Computed values

Al(N(CH3)2)2(CH3O) adsorbed on Al-terminated Al3Ta(110) | rev-vdW-DF2 | intra-adsorbate Al–O bond length 1.86 Å | intra-adsorbate C–O bond length 1.43 Å
Al(CH3CH(CH2)CH3)2(dmap) adsorbed on Al/Ni-terminated NiAl(110), dmap: 1-dimethylamino-2-propoxide | rev-vdW-DF2 | intra-adsorbate Al–O bond length 1.91 Å | intra-adsorbate C–O bond length 1.45 Å | longest intra-adsorbate C-N bond length 1.49 Å
Al(CH3CH(CH2)CH3)(acac) adsorbed on Al/Rh-terminated RhAl(110), acac: acetylacetonate | rev-vdW-DF2 | intra-adsorbate Al–O bond length 1.88 Å | longest intra-adsorbate C-O bond length 1.45 Å
Al(acac)(CH₃)₂/Mo(111), acac: acetylacetonate | rev-vdW-DF2 | intra-adsorbate Al–O bond length 1.83 Å
Al(acac)(CH₃)₂/Ru(101̄5), acac: acetylacetonate | rev-vdW-DF2 (remark: some starts fell apart, so it may be short-lived) | intra-adsorbate Al–O bond length 1.96 Å